First-principles data

With RPBE, we obtain for the (10-11) surface of BaAlSi (P-6m2) a RPBE activation energy for NH<sub>3</sub> dissociation from the gas phase of 0.48 eV, a dissociation barrier of adsorbed NH<sub>3</sub> (RPBE) of 0.95 eV, a RPBE energy of the NH<sub>3</sub> dissociation transition state relative to the gas-phase molecule and clean surface of 0.48 eV, a RPBE molecular adsorption energy of NH<sub>3</sub> of -0.48 eV and a RPBE dissociative adsorption energy of NH<sub>3</sub> (adjacent fragments) of -0.49 eV.